DFT results

At the DFT (r2SCAN) level, Ca2PtO4 (space group Imma) shows an electron band mass of 1.06 mₑ. At the WC level, monoclinic Mg3ZnSe3Te (space group Pm, monoclinic) shows an electron band mass of 0.16 mₑ. At the DFT (PBEsol) level, CsAgPo (space group P4/nmm) shows an electron band mass of 0.07 mₑ. According to DFT (r2SCAN), monoclinic Ag2CdSiS3Te (space group Cm, monoclinic) has an electron band mass of 0.19 mₑ. According to DFT (PBEsol), Na2Mg2PBi (space group P4mm) has an electron band mass of 0.09 mₑ. At the rVV10 level, Na2PtBr6 (space group R-3) shows an electron band mass of 1.76 mₑ. According to DFT (r2SCAN), cubic Mg4HfGeO8 (space group F-43m, cubic) has an electron band mass of 0.37 mₑ. At the AM05 level, rhombohedral Al7As4Sb3 (space group R3m, rhombohedral) shows an electron band mass of 0.11 mₑ. At the DFT (PBEsol) level, trigonal Cs2Mg2Si2O7 (space group P-31m, trigonal) shows an electron band mass of 0.37 mₑ. According to r2SCAN+D3(BJ), monoclinic BiSb3SeTe5 (space group Cm, monoclinic) (remark: doubtful: the gap is so narrow that the bands may be inverted) has an electron band mass of 0.11 mₑ. According to hybrid DFT (HSE06), Rb4ClBr3 (space group Pm-3m) has an electron band mass of 0.39 mₑ. At the AM05 level, cubic FrAlO2 (space group Fd-3m, cubic) shows an electron band mass of 0.27 mₑ. At the PBEsol+D3(BJ) level, tetragonal CsKCaH4 (space group I4mm, tetragonal) shows an electron band mass of 0.72 mₑ. At the TM level, monoclinic Fr2K4I4BrCl (space group Cm, monoclinic) shows an electron band mass of 0.38 mₑ. At the DFT (PBEsol) level, KCu3S2 (space group P-3m1) shows an electron band mass of 0.38 mₑ. At the WC level, rhombohedral RbSnAs (space group R3m, rhombohedral) shows an electron band mass of 0.08 mₑ.